Within r²SCAN, InAl3N2As2 (11-20) (P3m1) (9.1 Å film) is found to have an electron affinity χ of 4.48 eV.